Na2CuTaSe4 (No. 70) / HSE06 / calculated bandgap 2.54 eV